When the reaction Al3Ti(s) + Ti(CH3)Cl3(g) → TiAl2(s) + TiC(s) + 1/2 [AlCl3]2(g) + 3/2 H2(g) is calculated with optB88-vdW//rev-vdW-DF2 (remark: this method missed its lab check, putting depositions too far uphill), the electronic reaction energy is -1.38 eV, the reaction free energy with each gas at 1 bar (200 °C) is -1.94 eV, the reaction free energy with each gas at 1 bar (300 °C) is -2.00 eV and the reaction free energy with each gas at 1 bar (400 °C) is -2.07 eV.
When the reaction O-H* + MoOCl4 → O-MoOCl3* + HCl on methylated amorphous SiO₂ as a model for SiOCH, with 2.8 Si–CH₃ nm⁻² and 1.4 OH nm⁻² (supercell area 1.45 nm², p_gas = 10 Pa) is calculated with transition-state theory on r2SCAN+rVV10 (remark: this method missed its lab check on sticking probabilities; one patch of a glass that a learned potential made; the slab may have a lower form), the Arrhenius activation energy of the reaction from the adsorbed state (250 °C) is 0.55 eV, the log10 of the prefactor of the reaction from the adsorbed state in s⁻¹ (250 °C) is 12.6, the log10 of the rate constant of the reaction from the adsorbed state in s⁻¹ (250 °C) is 7.3, the log10 of the reverse rate constant in s⁻¹ (250 °C) is 9.0 and the log10 of the reaction probability per collision (250 °C) is -3.5.
We ran DD-PBE0 on HSE06 geometries on ruthenium on the hafnium site in monoclinic HfO₂ (q = -3, S = 1/2, approximately C1 symmetry) (remark: this charge is never the stable one) and found that its net spin on all the Hf atoms is -0.03 electrons, its net spin on all the O atoms is 0.10 electrons and its net spin on all the Ru atoms is 0.94 electrons.
When the gas-phase reaction InH2(OMe) → InH3 + HCHO is calculated with ωB97M-V//PBE0-D3(BJ) (remark: not checked against measurements), the activation enthalpy at 298 K (one step) is 120.9 kJ/mol, the Gibbs energy of activation at 298 K and 1 bar (one step) is 124 kJ/mol, the Gibbs energy of activation at 500 K and 1 bar (one step) is 125 kJ/mol and the Gibbs energy of activation at 700 K and 1 bar (one step) is 126 kJ/mol.
We ran rev-vdW-DF2 on CH3C(O)CHC(CH2)O adsorbed on Co/Si-terminated CoSi(100) and found that its net Bader charge on the adsorbate is -1.62 e, its work function change on adsorption (one adsorbate per 1.17 nm²) is -0.20 eV and its highest harmonic wavenumber of the adsorbate is 3117 cm-1.
When an O atom (bonded to 1 In and 2 Ga; 2.77 Å from the defect) at an O vacancy holding two H (charge 0; as two H on metals; the missing O was bonded to 2 In and 2 Ga; nearest metals Ga at 2.1 Å, In at 2.1 Å, Ga at 2.2 Å, In at 2.5 Å and Ga at 3.3 Å) in a-In-Ga-O (cation ratio In:Ga = 3:1) is calculated with r²SCAN (remark: not checked against measurements; a learned potential made the glass; with the core hole its sign may differ), the initial-state O 1s binding-energy shift (relative to its element's mean in the defect-free film) is 0.31 eV and the initial-state O 1s binding-energy shift (relative to the same atom without the defect) is 0.13 eV.
We ran rev-vdW-DF2 on the reaction cyclo[CH(Si)CHCHCHCH]* → (Cp)* + Si* on Si-terminated TaSi2(10-12) (remark: this method missed its lab check) and found that its activation barrier from the adsorbed reactant is 1.03 eV.
When the gas-phase ion-pair formation e⁻ + YCp2 → YCp⁺ + Cp⁻ + e⁻ is calculated with PBE0-D3(BJ)//ωB97X-D3(BJ) (remark: not checked against measurements), the thermochemical threshold energy at 0 K is 7.86 eV.
We ran r2SCAN on r2SCAN+rVV10 geometries on a surface Ru atom (bonded to 9 Ru, and to N of the adsorbate; level with the adsorbate-free surface's top heavy atom) beside intact adsorbed aniline on bare Ru(0001) slab (θ = 0.99 nm⁻²) and found that its Bader charge of Ru (ground state) is 0.09 e and its Bader charge of Ru (with the core hole, counting its charge) is -0.19 e.
When cubic Sr₄Bi₃ in I4̄3d, #220 (structure optimized with r2SCAN) is calculated with LAK (remark: without dispersion, so weakly bound layers or chains may lie too far apart), the ballistic conductance per area (across the (001) plane) is 0.186 ×10¹⁵ S/m², the ballistic conductance per area (across the (110) plane) is 0.180 ×10¹⁵ S/m² and the ballistic conductance per area (across the (111) plane) is 0.179 ×10¹⁵ S/m².
When Cu_1 on W(100) is calculated with r2SCAN+rVV10 (remark: this method missed its lab check on metal adatoms; the program warned about an electronic state; the slab's magnetism may be an artefact), the adsorption energy from the free atom (negative if bound) is -4.326 eV.
When wurtzite Al₀.₇₅Sc₀.₂₅N with 8.33% Hf on the cation sublattice and 8.33% C on the anion sublattice (stress-free, one Al₃₂Sc₁₂Hf₄C₄N₄₄ SQS, most favourable unconstrained ferroelectric reversal path identified in a cell of 48 f.u.) is calculated with PBEsol (remark: not checked against measurements), the switching barrier is 54.0 meV per formula unit.
When N on O's site in amorphous Ga-Zn oxide (Ga:Zn = 1:5) (at an O site originally bonded to Zn at 1.85 Å, Zn at 1.94 Å, Zn at 2.02 Å, Zn at 2.44 Å, Fermi level at the conduction band minimum, against ½N2 and ½O2) is calculated with HISS (remark: a learned potential made the glass; not checked against measurements, and a related check on crystals missed; one site in one model; includes a lasting rearrangement of the glass), the formation energy (charge -1) is 3.18 eV.
We ran RPBE on r2SCAN+rVV10 geometries on a shorted capacitor of tetragonal (P42/nmc) HfO2 (100) between W(110) electrodes (8 cation planes thick, clamped to the polar phase's lattice, pseudocubic indices, fourfold axis in the plane along the polar phase's long axis, bcc W strained to fit the film, abrupt single-domain model) (remark: not checked against measurements) and found that its out-of-plane electric field in the film (magnitude) is 0.1 MV/cm.
When gaseous ScCl2 (name: scandium dichloride) is calculated with ωB97X-D3(BJ), the Hirshfeld charge on the Sc atom is 0.66 e, the Hirshfeld charge on each Cl atom is -0.33 e, the Hirshfeld spin population on the Sc atom is 0.98 and the Hirshfeld spin population on each Cl atom is 0.01.
When erbium on the tungsten site in 2H-WS₂ is calculated with r2SCAN+rVV10 with HSE06 band edges (remark: the carriers may be the host's own; this method missed its lab check; 4f levels left out), the transition level above valence band (0/-1) is 0.13 eV, the transition level below conduction band (0/-1) is 1.45 eV, the transition level above valence band (-1/-2) is 0.98 eV and the transition level below conduction band (-1/-2) is 0.60 eV.
When wurtzite AlN with Ti on 4.17% of the cation sites and C on 4.17% of the anion sites (stress-free, one quasi-random Al46Ti2C2N46 cell, uniform polarization reversal through the layered hexagonal structure) is calculated with r2SCAN+rVV10 (remark: not checked against measurements), the switching barrier is 203.5 meV per formula unit, the energy of the reversed state relative to the start, with the dopants left in place is 15.6 meV per formula unit and the spontaneous polarization (half the charge switched along c) is 133.0 μC/cm².
When SiH₃OCH(CH₃)₂(a) → SiH₂OCH(CH₃)₂(a) + H(a) on the Si-terminated (111) face of TiSi₂, Strukturbericht C54 is calculated with RPBE//rev-vdW-DF2 (remark: not checked against measurements), the reaction energy (each species adsorbed separately) is -0.44 eV.
We ran PBEsol on the band of the rock of SiH3 bonded to Ge (2 modes per cell) at the reacting site after the step SiH3CH3(g) → SiH3* + CH3* (at neighbouring atoms of two dimers in one row (bare Ge and bare Ge)) on H/Si(001)-(2×1) (fully covered apart from the reacting sites) (lateral cell size 2.4 nm²) (remark: the product may have lower forms) and found that its harmonic wavenumber (intensity-weighted mean) is 480 cm-1.
We ran rev-vdW-DF2 on RhHCl₂* + H* → RhCl₂* + H₂* on RhAl(110) (Al/Rh termination) (remark: this method missed its lab check) and found that its activation barrier from the separately adsorbed reactants is 0.74 eV.
When antimony on the zinc site in wurtzite ZnO (charge +2, spin 1/2, about C3v symmetry, nucleus: Zn with 4 O at 1.93 to 2.09 Å, 3.35 Å from the atom with the most spin, mean of 3 alike) is calculated with HSE06 (remark: this charge is never the stable one; the isotropic part lacks core polarization), the isotropic ⁶⁷Zn hyperfine coupling a is 0.87 MHz and the axial ⁶⁷Zn hyperfine coupling b (A∥ = a + 2b) is 0.32 MHz.
When a Ga atom (bonded to 4 O and 1 H; to 5 O without the defect; 1.78 Å from the defect) at an O vacancy holding two H (charge +2; as one H on metal and a hydroxyl; the missing O was bonded to 3 Ga; nearest metals Ga at 1.8 Å, Ga at 1.8 Å, Ga at 2.6 Å, Ga at 3.1 Å and Ga at 3.5 Å) in amorphous Ga₂O₃ (a-Ga₂O₃) is calculated with LAK on r2SCAN geometries (remark: such values missed their lab check; a learned potential made the glass), the quadrupole coupling C_Q of ⁷¹Ga is -11.7 MHz.
We ran LAK on r2SCAN geometries on an O atom (bonded to 2 In and 1 Ga; 2.89 Å from the defect) at an O vacancy (charge 0; the missing O was bonded to 1 In, 1 Ga and 1 Zn; nearest metals Ga at 1.6 Å, Zn at 1.8 Å, In at 2.0 Å, Zn at 3.4 Å and Ga at 3.5 Å) in amorphous indium gallium zinc oxide with an atomic ratio of In:Ga:Zn = 1:2:1 (remark: such values missed their lab check; a learned potential made the glass) and found that its quadrupole coupling C_Q of ¹⁷O is 4.73 MHz.
We ran ωB97M-V//ωB97X-D3(BJ) on the gas-phase dissociative ionization e⁻ + CH3Br → CH2Br⁺ + H + 2 e⁻ and found that its thermochemical threshold energy at 0 K is 12.82 eV.